Simulation summary

1. Sc$_{4}$CaB$_{4}$ON$_{2}$ (space group #164): r²SCAN formation energy per atom -1.6 eV atom⁻¹
2. MgAg$_{2}$GeTe$_{4}$ (space group #166): r2SCAN+rVV10 density 6.83 g/cm^3, energy above the convex hull of competing phases 82 meV/atom, cohesive energy 3.01 eV atom⁻¹, N(E$_{F}$) 0.61 per eV per atom
3. intermetallic Hf$_{2}$Nb$_{3}$Cu$_{2}$ (space group #139), spin-orbit: if heavy: Eliashberg theory (on r2SCAN's linear response, with PBEsol's spin-orbit correction) clean-limit coherence length (r2SCAN, with any SOC correction) 45 nm, spread of the SC gap Δ(k) over the FS (r2SCAN, incl. any SOC correction) 66 %, electron–phonon coupling constant times mean square phonon energy (r2SCAN, including any spin–orbit correction) 228 meV²
4. intermetallic CoIr$_{4}$ (space group #87): r²SCAN formation energy per atom 0.0 eV atom⁻¹
5. Ge$_{2}$Po$_{3}$O$_{10}$ (space group #2): HSE ε$_{∞}$ 4.91, lowest zone-centre optical mode frequency -56 cm-1, highest phonon frequency at Γ with the non-analytical term correction 860 cm-1
6. BiSnIr$_{2}$TaHf (space group #115): r2SCAN with the gap of HSE06, with independent particles imaginary refractive index k of the film at 365 nm 3.22, film n at 365 nm 4.40
7. Li2ZnSeS (space group P3m1): r²SCAN ε$_{s}$ 13
8. lithium calcium nickel oxide (LiCa$_{3}$Ni$_{8}$O$_{16}$) (space group #6): r²SCAN average volume per atom 9 Å³ per atom
9. lithium zirconium selenide (LiZrSe$_{2}$) (space group #194): r²SCAN modulus of rigidity 40 GPa, elastic modulus 98 GPa
10. Sb$_{2}$As$_{2}$Te$_{5}$S (space group #160): HSE06 with spin-orbit coupling conduction-band-edge spin splitting calculated with HSE06 196 meV, linear-in-k spin-splitting parameter of the conduction band edge from HSE06 4.10 eV Å, Rashba contribution to the spin texture at the conduction band edge (HSE06) 100 %, fraction of the CBM spin texture along a single axis (HSE06) 50 %, overall weight of one spin axis in the CB-edge spin texture with the HSE06 hybrid functional 50 %, valley splitting at the valence band maximum (HSE06) 0.000 meV
11. K2TiZnSi2 (space group P-4m2), (001) surface: r²SCAN ionisation energy 1.6 eV
12. Ge$_{4}$S$_{5}$ (space group #164): GGA-PBEsol incompressibility 39 GPa
13. Si2As (space group R-3m): HSE calculated VBM–CBM gap 0.8 eV
14. cesium mercury antimonide (CsHgSb) (space group #61): r²SCAN modulus of rigidity 10 GPa, elastic modulus 24 GPa
15. VP$_{2}$O$_{6}$ (space group #15): r2SCAN+U density 3.30 g/cm^3, energy above the convex hull of competing phases 16 meV/atom
16. PbB$_{6}$ (lead hexaboride) (space group #221): r²SCAN incompressibility 157 GPa
17. Y$_{2}$NBr$_{2}$ (space group #164): r2SCAN, from the optical spectrum intraband plasma energy ħω_p 3.10 eV
18. intermetallic ZnGaAl (space group #156): r²SCAN phonon-limited resistivity at 300 K along the most conductive direction (r2SCAN) 5.81 μΩ-cm, ratio of the largest to the smallest principal resistivity calculated with r2SCAN 1.13, phonon-limited resistivity at 77 K from the Ziman formula (r2SCAN) 1.19 μΩ-cm, phonon-limited temperature coefficient of resistivity α (r2SCAN, 300 K) 0.353 % per K, r2SCAN Drude scattering time τ at 300 K 5.9 fs, unscreened plasma frequency ω$_{p}$ from the r²SCAN functional 11.50 eV
19. ZnNiGe2O6 (space group R3): r2SCAN+U incompressibility 206 GPa
20. intermetallic Ba$_{4}$Pt$_{9}$Au$_{3}$ (space group #166): r²SCAN density 11.91 g/cm^3, energy above the convex hull of competing phases 62 meV/atom, cohesive energy 4.98 eV atom⁻¹, N(E$_{F}$) 0.47 per eV per atom
21. titanite-type CaGe2O5 (space group C2/c): r2SCAN's bands fitted to HSE06's (with spin-orbit coupling) band gap E$_{g}$ used in the calculation (HSE06 including spin–orbit interaction, overlap counted as negative) 4.73 eV
22. InZrI3 (space group P-31m): DD-r2SCANH with spin-orbit coupling minimum direct energy gap less the fundamental gap with the dielectric-dependent hybrid DD-r²SCANH 0.05 eV
23. Sn$_{3}$GeO$_{8}$ (space group #65): r²SCAN magnetization M 0.0 Bohr magnetons per atom
24. RhSbSe (space group #61), wavelength: 980, thickness: 1000, diameter: 20, bias: 1, gap: HSE06, bands: hse06: a photodiode's simulation (drift-diffusion, with HSE06's gap and carriers and r2SCAN's spectrum) (remark: for evenly absorbed light, since the calculation absorbs none) photodiode cut-off frequency 14.26 GHz, saturation photocurrent per unit area 2515.0 A/cm²